formula & space group & system & expt. & method & remark & result \\
\hline
ordered Hf$_{0.75}$Ti$_{0.25}$S$_{2}$ & #10 & +1.5% biaxial strain parallel to (001) & - & optB88-vdW & - & computed band gap 0.38 eV \\
MnCoSn2O6 & R3 & -2.4% biaxial strain in the (0001) plane & - & DFT (PBE) & - & density of states within about 0.2 eV of the Fermi energy 0.602 states/eV per atom; degree of spin polarisation around E$_{F}$ 97.10 %; max. atomic spin moment m$_{s}$ 4.200 μ_B \\
L12 Ni$_{3}$Pt & - & - & - & CHGNet 0.3.0 (machine-learned potential) & - & lowest q = 0 optical phonon frequency ν$_{opt}$ (minus sign if imaginary) 98.72 cm^-1 \\
ordered In$_{2}$S$_{1.5}$Se$_{1.5}$ & #155 & -3.6% biaxial strain parallel to (10$\bar{1}$0) & - & DFT (PBE) & - & volume 24.1 Å³ per atom \\
AgCaAs & #194 & +1% [11$\bar{2}$0] uniaxial strain & - & r2SCAN meta-GGA & - & unit cell dimension c 7.783 Å; crystal density 5.489 g/cm3; mean nearest-neighbour (NN) spacing 2.788 Å; shortest As–neighbor distance in the first coordination shell 2.579 Å; longest center-to-vertex distance in the As coordination polyhedron 2.584 Å; avg. transverse strain ε$_{T}$ -0.296 % \\
VNbN2 & P3m1 & at 10 GPa & - & r2SCAN meta-GGA & - & crystal density 6.507 g/cm3; mean nearest-neighbour (NN) spacing 1.991 Å; mean V-site bond distance (CN = 4) 2.006 Å \\
ordered Zr$_{0.5}$Ti$_{0.5}$NCl & #25 & - & - & r2SCAN+rVV10 & doubtful & hole effective mass (harmonic mean over directions) 0.529 m_0 \\
HgPbS$_{2}$ & #115 & - & - & HSE06 hybrid DFT & - & computed band gap 1.26 eV \\
SnNaP & #186 & +3% biaxial strain parallel to (10$\bar{1}$0) & - & r2SCAN meta-GGA & doubtful & hole effective mass (harmonic mean over directions) 0.509 m_0 \\
NbFeBa$_{2}$O$_{6}$ & #123 & -3% biaxial strain parallel to (001) & - & LDA+U & not the ground state; doubtful & energy relative to the unstrained structure 29.87 meV per atom; average in-plane stress (σ$_{xx}$ + σ$_{yy}$)/2 (tensile > 0) -12.48 GPa \\
simple cubic As & - & - & As (R-3m): Debye temperature = 285 K (approximate value) & DFT-LDA & - & transverse wave speed c$_{T}$ in a polycrystalline solid 2.550 km s⁻¹; Θ$_{D}$ (elastic) 313.6 K \\
SnCdSe$_{2}$ & #115 & - & - & DFT (PBEsol) & - & crystal density 4.963 g/cm3; mean nearest-neighbour (NN) spacing 2.715 Å; unit-cell edge length a 4.449 Å; unit cell dimension c 6.578 Å; mean Sn-site bond distance (CN = 4) 2.880 Å \\
diamond (C) & - & +1% biaxial strain parallel to (001) & - & r2SCAN meta-GGA & - & energy relative to the unstrained structure 3.967 meV per atom; average in-plane stress (σ$_{xx}$ + σ$_{yy}$)/2 (tensile > 0) 11.59 GPa \\
NbScO$_{4}$ & #115 & pressure: 12 GPa & - & PET-OMat-S (machine-learned potential) & - & volume 10.3 Å³ per atom \\
SnZn$_{2}$PCl$_{3}$ & #123 & - & - & PET-MAD-S 1.6 (machine-learned potential) & - & incompressibility 54 GPa \\
InAsO$_{4}$ & #63 & - & - & SevenNet-0 (machine-learned potential) & - & lowest q = 0 optical phonon frequency ν$_{opt}$ (minus sign if imaginary) 81.06 cm^-1 \\